Calculated properties

a-SiO₂ with a surface OH coverage of 4.1 per nm², inhibitor layer of trimethoxy(phenyl)silane (bound by SiPh(OMe)3 + H* → SiC8H11O2* + CH4O), 1.45 nm² periodic slab, molecular surface concentration 0.7 nm⁻²
functional: r²SCAN+rVV10
remark: one patch of a glass that a learned potential made; the slab has a lower form; this layer may not form
slab highest occupied molecular orbital (HOMO) energy, E − E_vac: -6.70 eV
lowest unoccupied state of the slab, referenced to vacuum: -1.63 eV